1. cubic MnHg₃Se₄ (space group P4̄3m, cubic), +1% isotropic strain within the (111) plane: DFT-PBEsol cell volume per atom 27.9 Å3/atom
2. monoclinic CdHfSi₂O₇ (space group C2, monoclinic): M08-SO strong-absorption onset (α = 10 μm⁻¹) 9.627 eV, spectral reflectance at 589 nm 5.638 %, refractive index n (λ = 589 nm) 1.623, imaginary part of the refractive index at 589 nm 0.000, refractive index n (λ = 193 nm) 1.728, imaginary part of the refractive index at 193 nm 0.000